## Zn-doped (10-13)[1-210] symmetric tilt GB in hcp Ru, most stable solute configuration, Γ = 1/0.67 atoms/nm²
r2SCAN results
shortest Zn-Ru distance from the solute: 2.52 Å
Bader charge of the Zn solute: 0.28 e
Voronoi volume of the Zn solute: 14.3 Å³

## Ru(0001)/bcc Ta(110) CSL heterointerface containing Zn, most favourable solute site, one atom per 0.76 nm² of interface, 6:5 surface-cell matching, twisted by 19.5°, Ta lattice strained 0.2% and -1.8%
r2SCAN results
remark: an idealized interface, with no sites tried inside the Ta
shortest Zn-Ru distance from the solute: 2.57 Å
shortest Zn-Ta distance from the solute: 2.67 Å
Bader charge of the Zn solute: 0.08 e
Voronoi volume of the Zn solute: 14.5 Å³